First-principles data

crystal	symmetry	case	method	average outward relaxation of the first-neighbor shell around the defect [Å]	maximum host-atom displacement [Å]
WMo3Se8	Pmm2	neutral Se vacancy (site 3 of 4), 24-atom cell	PBE+D3(BJ)	-0.046	0.057